Simulation summary

Mg2AgZn3 (R-3m)
functional: r²SCAN
stiffness matrix element C11: 148 GPa
stiffness matrix element C12: 41.9 GPa
stiffness matrix element C13: 44.4 GPa
stiffness matrix element C33: 164 GPa
stiffness matrix element C44: 49.1 GPa
stiffness matrix element C14: 12.2 GPa

Na3PmEr2S6 (C2/m)
functional: r²SCAN
m*_h,b: 0.88 m₀
a-axis hole mass m_h,a: 0.89 m₀
out-of-plane hole effective mass (⊥ ab): 2.1 m₀

MnPo2O6 (P21/c)
functional: r2SCAN+U
shortest Mn–O bond length: 1.89 Å
shortest Po–O bond length: 2.04 Å

Ba3PbTa2O9 (P-3m1)
functional: r²SCAN
average electron effective mass: 3.80 m₀

Zr4InPN2 (P-6m2)
functional: r²SCAN
(ρλ)_max (worst transport axis): 28.7 ×10⁻¹⁶ Ω m²

ScCu2Au8 (C2/m)
functional: r²SCAN
electronic density of states N(E_F) with SO coupling: 0.29 per eV per atom

Lu5Si3O (I4/mcm)
functional: r²SCAN
remark: metallic, and in good metals electrons carry most of the heat
B/G: 1.48
longitudinal speed of sound: 4.17 km/s
shear wave velocity: 2.49 km/s
Debye-averaged speed of sound: 2.76 km/s
characteristic Debye temperature Θ: 301 K
minimal lattice thermal conductivity (k_min): 0.68 W m-1 K-1

elpasolite Rb2NaBiF6
functional: r2SCAN + spin-orbit coupling
spin splitting ΔE_VB: 0.00 meV
coefficient α of the SOC-induced valence-band spin splitting: 0.00 eV Å
conduction-band spin splitting: 0.00 meV
spin-splitting parameter α of the conduction band: 0.00 eV Å

Hf2Pt9Zn (P4/mmm)
functional: r²SCAN
mean Bader basin volume V_Bader of Hf: 11.2 Å³
mean Bader basin volume V_Bader of Pt: 17.2 Å³
mean Bader basin volume V_Bader of Zn: 10.2 Å³

CaIn6Bi (Cmmm)
functional: r²SCAN
ε″ (interband, 3 eV): 7.8
ε″ (interband, 5 eV): 2.6

Pt7Ag5 (Pmm2)
functional: r²SCAN
occupation n_5d per Pt atom: 9.0
barycentre of the filled part of the Pt 5d band referenced to the Fermi energy: -2.92 eV
occupation n_4d per Ag atom: 9.8
barycentre of the filled part of the Ag 4d band referenced to the Fermi energy: -4.42 eV

C9H12O3 (P-1)
functional: r2SCAN+rVV10
density of states effective mass for electrons: 5.5 m₀
300 K effective density of conduction-band states N_C: 3.3e+20 cm^-3
ΔE to next CB: 0.22 eV
hole effective mass m_h*: 5.7 m₀
density-of-states mass m_d* for holes: 7.2 m₀
valence band effective density of states N_v at room temperature: 4.8e+20 cm^-3

NbHTeS (R3m)
functional: r2SCAN+rVV10
shortest Nb–H bond length: 2.00 Å
shortest Nb–S bond length: 2.53 Å
shortest H–Te bond length: 2.73 Å

HfTaMoRh (F-43m)
functional: r²SCAN
cell volume per atom: 16.8 Å3/atom

Y2MnSnO6 (R3)
functional: r2SCAN+U shifted to the HSE06 gap
long-wavelength refractive index: 1.95
high-frequency dielectric constant ε_∞: 3.82
real part of the complex refractive index at 589 nm: 1.99
long-wavelength Δn: 0.040
optical anisotropy Δn (589 nm): 0.042
Abbe number (ν_d): 35

Hf4AlC2N (P63/mmc)
functional: r²SCAN
ε″ (interband, 3 eV): 13
ε″ (interband, 5 eV): 8.2